First-principles data

Formula & Symmetry & System & Functional & Remark & Result \\
\hline
C_i near the interface of nitrided SiO$_2$ with polar-face 4H-SiC & - & 0.6 Å into the amorphous SiO2 from interface 2, the C face, (000-1), of 4H-SiC against nitrided SiO2, bonded to 2 C at charge +2, bonded to 1 C + 3 Si at charge -2 & HSE06 hybrid DFT & one site in one model; one charge is only metastable; includes a wider rearrangement of the stack; the defect moves or rebonds away from this site; not converged with the cell's size; its depth differs with its charge; this method missed its lab check; includes rebonding & vertical transition level for charge +2 to +1 above the VBM of 4H-SiC 1.62 eV; Franck-Condon shift in the final state of the +2 → +1 charge transition 3.04 eV; mass-weighted distortion ΔQ (+2/+1) 16.4 amu^½ Å \\
elementary step Ni(CH$_2$CHCH$_2$)$_2$* → Ni(CH$_2$CHCH$_2$)(CH$_2$CHCH)* + H* on δ-phase Ni$_2$Si(100) in the b < a < c axis setting (Ni termination) with Cl pre-adsorbed at 5.7 per nm² & - & surface cell area 1.05 nm² & RPBE//rev-vdW-DF2 & - & transition-state energy relative to the gas-phase reactant 1.78 eV \\
platinum silicide & Pnma & N at a vacancy of Pt near Pt on Si's site & RPBE & not checked against measurements; the crystal distorts easily, so it may depend on the cell; may not be converged with the cell's size; may depend on the cell's size & formation energy relative to that of off-center N on Si's site -1.04 eV \\
Cl_i in low-density a-InGaZnO$_4$ (ρ = 5.53 g/cm³) & - & per-site values, averaged & r2SCAN + transition-state theory & a learned potential made the glass; not checked against measurements; a lower hop is often missed; one hop doesn't show how mobile it is & log10 of the lowest-barrier hop rate per second, charge -1, Cl moving to another site, at 100 °C 0.5; log10 of the lowest-barrier hop rate per second, charge -1, Cl moving to another site, at 250 °C 4.1; log10 of the lowest-barrier hop rate per second, charge -1, Cl moving to another site, at 400 °C 6.2 \\